Calculated properties

At the DD-PBE0 on HSE06 geometries level, a defect pair of germanium at the yttrium position and a vacancy on the yttrium sublattice in cubic Y2O3 (Ia-3, no. 206) (charge -1, spin 1/2, on the Y site with 6 O at a mean 2.28 Å and the Y site with 6 O at a mean 2.28 Å, about C1 symmetry, nucleus: Y with 6 O at 2.24 to 2.33 Å, 5.05 Å from the atom with the most spin) (remark: this charge is never the stable one; the isotropic part lacks core polarization) shows an isotropic ⁸⁹Y hyperfine coupling a of -0.61 MHz and an axial ⁸⁹Y hyperfine coupling b (A∥ = a + 2b) of -0.27 MHz.
According to r²SCAN on HSE06 geometries, a defect pair of yttrium at the hafnium position and interstitial lithium in baddeleyite-type HfO2 (charge +1, spin 1/2, about C1 symmetry, nucleus: Y with 7 O at 2.16 to 2.35 Å, part of the defect, 2.28 Å from the atom with the most spin) (remark: a lower, rearranged state exists; the isotropic part lacks core polarization) has an isotropic ⁸⁹Y hyperfine coupling a of 3.61 MHz and an axial ⁸⁹Y hyperfine coupling b (A∥ = a + 2b) of -0.22 MHz.